First-principles data

Task: estimate the PBEsol result for B11 TiAu [P4/nmm] (+0.8% uniaxial strain along [001]) (remark: without LO-TO splitting).
Answer: ω_max(Γ) 288 1/cm